Simulation summary

- reaction Ti(N(CH3)2)2* → Ti(CH3NCH2)(N(CH3)2)* + H* on Si-terminated C49-TiSi2(021) (axes a < c < b): harmonic transition-state theory on RPBE//rev-vdW-DF2 (remark: the barrier may be too low, as DFT didn't follow the whole path) log10 of the forward rate constant in s⁻¹ (200 °C) 1.5, log10 of the forward rate constant in s⁻¹ (300 °C) 3.2, log10 of the forward rate constant in s⁻¹ (400 °C) 4.5, log10 of the backward rate constant in s⁻¹ (300 °C, per site at unit coverages) 3.5
- decomposition of surface-bound BH2Cl to surface-bound BHCl and hydrogen adatom on Mo(111): harmonic transition-state theory on optB88-vdW//rev-vdW-DF2 (remark: the same calculation in rev-vdW-DF2 missed its lab check on barriers; the barrier may be far too high, as the path may not begin at the reactant's lowest pose; a reactant or product has no intact minimum; further bonds break past the saddle) log10 of the forward rate constant in s⁻¹ (200 °C) 8.7, log10 of the forward rate constant in s⁻¹ (300 °C) 9.5, log10 of the forward rate constant in s⁻¹ (400 °C) 10.1, log10 of the reaction probability per collision from the gas (300 °C) 0.0
- surface reaction CH3N_ads → CH3_ads + N_ads on CoAl(110), Al/Co termination: harmonic transition-state theory on optB88-vdW//rev-vdW-DF2 (remark: the same calculation in rev-vdW-DF2 missed its lab check on barriers) log10 of the forward rate constant in s⁻¹ (200 °C) -4.2, log10 of the forward rate constant in s⁻¹ (300 °C) -1.1, log10 of the forward rate constant in s⁻¹ (400 °C) 1.1, log10 of the backward rate constant in s⁻¹ (300 °C, per site at unit coverages) -1.4
- elementary step CpH* → (Cp)* + H* on the Si termination of TaSi2(10-12): harmonic transition-state theory on r2SCAN+rVV10//rev-vdW-DF2 (remark: the same calculation in rev-vdW-DF2 missed its lab check on barriers; a much lower path may exist) log10 of the forward rate constant in s⁻¹ (200 °C) 2.6, log10 of the forward rate constant in s⁻¹ (300 °C) 4.6, log10 of the forward rate constant in s⁻¹ (400 °C) 6.1, log10 of the backward rate constant in s⁻¹ (300 °C, per site at unit coverages) 3.5, log10 of the reaction probability per collision from the gas (300 °C) -1.0
- BOC(CH3)(CHC(CH3)(O))* → acac* + B* on the Ru(0001) surface, acac: acetylacetonate: harmonic transition-state theory on optB88-vdW//rev-vdW-DF2 (remark: the same calculation in rev-vdW-DF2 missed its lab check on barriers) log10 of the forward rate constant in s⁻¹ (200 °C) 0.0, log10 of the forward rate constant in s⁻¹ (300 °C) 2.3, log10 of the forward rate constant in s⁻¹ (400 °C) 3.9, log10 of the backward rate constant in s⁻¹ (300 °C, per site at unit coverages) 7.2
- the reaction SiH2Br* → SiHBr* + H* on Si-terminated tetragonal MoSi2(112): harmonic transition-state theory on r2SCAN+rVV10//rev-vdW-DF2 (remark: the same calculation in rev-vdW-DF2 missed its lab check on barriers) log10 of the forward rate constant in s⁻¹ (200 °C) 6.1, log10 of the forward rate constant in s⁻¹ (300 °C) 7.2, log10 of the forward rate constant in s⁻¹ (400 °C) 8.0, log10 of the backward rate constant in s⁻¹ (300 °C, per site at unit coverages) 3.6
- reaction chain-C6* → 2 CCC* on Ru/Si-terminated CsCl-type RuSi(110), chain-C6: a chain of bare carbon atoms: harmonic transition-state theory on optB88-vdW//rev-vdW-DF2 (remark: the same calculation in rev-vdW-DF2 missed its lab check on barriers) log10 of the forward rate constant in s⁻¹ (200 °C) -6.5, log10 of the forward rate constant in s⁻¹ (300 °C) -3.2, log10 of the forward rate constant in s⁻¹ (400 °C) -0.8, log10 of the backward rate constant in s⁻¹ (300 °C, per site at unit coverages) 5.2
- the reaction CH2C(C)NCHC* + O* → CHC(C)NCHC* + OH* on Ni(111): harmonic transition-state theory on optB88-vdW//rev-vdW-DF2 (remark: the same calculation in rev-vdW-DF2 missed its lab check on barriers) log10 of the forward rate constant in s⁻¹ (200 °C, per site at unit coverages) 0.0, log10 of the forward rate constant in s⁻¹ (300 °C, per site at unit coverages) 2.3, log10 of the forward rate constant in s⁻¹ (400 °C, per site at unit coverages) 4.0, log10 of the backward rate constant in s⁻¹ (300 °C, per site at unit coverages) 4.6
- reaction Ir(acac)3* → Ir(CH3C(O)CC(CH3)O)(acac)2* + H* on Ir(111) precovered with 1.2 acac per nm², 1.61 nm² cell, acac: acetylacetonate: harmonic transition-state theory on rev-vdW-DF2 (remark: this method missed its lab check on clean surfaces' barriers; may be too fast, as any rise to the separated fragments isn't counted) log10 of the forward rate constant in s⁻¹ (200 °C) 11.4, log10 of the forward rate constant in s⁻¹ (300 °C) 11.8, log10 of the forward rate constant in s⁻¹ (400 °C) 12.1
- the reaction Mo(NH3)Cl* → Mo(NH2)Cl* + H* on Mo/N-terminated β-Mo2N(001): harmonic transition-state theory on RPBE//rev-vdW-DF2 log10 of the forward rate constant in s⁻¹ (200 °C) 3.9, log10 of the forward rate constant in s⁻¹ (300 °C) 5.3, log10 of the forward rate constant in s⁻¹ (400 °C) 6.2
- the reaction SiCl* + H* → HCl* + Si* on Si-terminated NbSi2(10-12): harmonic transition-state theory on rev-vdW-DF2 (remark: this method missed its lab check on barriers) log10 of the forward rate constant in s⁻¹ (200 °C, per site at unit coverages) -6.4, log10 of the forward rate constant in s⁻¹ (300 °C, per site at unit coverages) -2.9, log10 of the forward rate constant in s⁻¹ (400 °C, per site at unit coverages) -0.5, log10 of the backward rate constant in s⁻¹ (300 °C, per site at unit coverages) 9.4
- reaction H2O* + O* → 2 OH* on Al-terminated θ-CuAl2(001): harmonic transition-state theory on r2SCAN+rVV10//rev-vdW-DF2 (remark: the same calculation in rev-vdW-DF2 missed its lab check on barriers) log10 of the forward rate constant in s⁻¹ (200 °C, per site at unit coverages) 12.7, log10 of the forward rate constant in s⁻¹ (300 °C, per site at unit coverages) 12.7, log10 of the forward rate constant in s⁻¹ (400 °C, per site at unit coverages) 12.7, log10 of the backward rate constant in s⁻¹ (300 °C, per site at unit coverages) 8.1